At the SevenNet-0 (machine-learned potential) level, the (11-20) surface of Cu2InAlO4 (P-3m1) (6.1 Å film) shows a γ_surf of 0.57 J m-2. At the PBEsol level, B19 MoPt (100) (11.3 Å film) shows an E_vac − E_F of 4.90 eV. At the PBE0@PBE level, Ge3C5 (P-43m) shows a theoretical widest gap in the density of states around E_F of 2.546 eV and a theoretical E_LUMO − E_HOMO of 2.546 eV. At the optB88-vdW level, TiWSi4 (F222) shows an electronic DOS in a window of about ±0.4 eV centered on the Fermi energy of 0.344 states/eV per atom. At the PBE level, a neutral Fe vacancy defect (12-fold site) in Mo3Fe3N (Fd-3m) (28-atom cell) (remark: not the ground state; doubtful) shows an average outward relaxation of the first-neighbor shell around the defect of -0.015 angstrom and a maximum atomic displacement in the host lattice of 0.145 angstrom. According to LDA, Sr2AgO4 (001) (I4/mmm) (6.2 Å film) (remark: doubtful: it includes the strain energy of another functional's geometry) has a γ_surf of 0.89 J m-2. At the WC level, a neutral Ge vacancy defect in GeSi5 (P3m1) (24-atom cell, Ge-rich) (remark: doubtful: it includes the strain energy of another functional's geometry) shows a defect formation energy of 3.31 eV. At the PBEsol level, Pt3NiSi4 (Pm) shows an electronic DOS in a window of about ±0.4 eV centered on the Fermi energy of 0.267 states/eV per atom, a Voigt–Reuss–Hill shear modulus of 78.59 GPa, an E_VRH of 207.7 GPa and a VRH Poisson's ratio of 0.322. According to PBEsol, a P-on-O substitution (site 1 of 2) in SnSiO4 (C222_1) (6.25% P) has a net spin magnetic moment per cell of 1 μ_B and a largest local magnetic moment (spin contribution) of 0.367 μ_B. According to revTPSS, N substituting for O (next to 1 Al, 1 La and 2 Y) in LaY2AlO6 (R3) (16.7% N) has a net spin magnetic moment per cell of 1 μ_B and a largest local magnetic moment (spin contribution) of 0.504 μ_B. According to r2SCAN, a neutral O vacancy defect (site 2 of 6) in Hf2ZrTaO8 (Amm2) (24-atom cell) (remark: doubtful) has an electronic DOS in a window of about ±0.4 eV centered on the Fermi energy of 0.129 states/eV per atom. According to PBE, HfTiSbP (P6_3mc) has a bulk elastic modulus of 117 GPa. At the r²SCAN+rVV10 level, TiAlO3 (R3c) shows a net magnetic moment μ of 0.20 μB/atom. At the LDA level, akimotoite (MgSiO3) (R-3) shows an E_f of -3.19 eV per atom. Measurements on MgSiO3 (R-3) find a formation enthalpy of -1490 kJ/mol (ilmenite, 298 K). According to HSEsol, a sheet of In6TeS5 has a theoretical band-gap energy of 2.75 eV. At the r2SCAN level, Ta2O5 (Cmmm) shows a theoretical band-gap energy of 2.64 eV. Experimentally, Ta2O5 (phase not stated) has a band gap of 3.85 eV (crystalline). At the LAK level, Ge3Si7C2 (Cm) (remark: doubtful: it includes the strain energy of another functional's geometry) shows an E_f of 0.27 eV per atom. At the PBE+U level, K2NiF4 (I4/mmm) shows a largest local magnetic moment (spin contribution) of 1.763 μ_B. As measured, it has an ordered moment of 2 μB (K2NiF4 type, for Ni). At the MACE-MPA-0 (machine-learned potential) level, Mg3CdO4 (Pm-3m) shows a V/N of 11.0 Å³ per atom. According to SCAN, the (110) surface of zinc-blende BP (F-43m) (8.0 Å film) (remark: doubtful: it includes the strain energy of another functional's geometry) has a γ_surf of 2.16 J m-2. At the HSE06@PBE level, dipotassium disulfide (P-62m) shows a theoretical band-gap energy of 2.53 eV. At the PBEsol level, a Te-on-P substitution in molybdenum phosphide (P3m1) (under -0.8% of biaxial strain in the (0001) plane, 1 in 18) shows an electronic DOS in a window of about ±0.4 eV centered on the Fermi energy of 0.380 states/eV per atom. According to PBE, L11 PtCu (R-3m) has an a of 2.734 angstrom and a c of 12.98 angstrom. In experiments on it, a = 2.7, c = 12.9 Å (L1_1 (rhombohedral, ordered)). At the PBEsol level, Si3GeSn2 (Imm2) shows a Debye temperature from elastic constants of 350.1 K.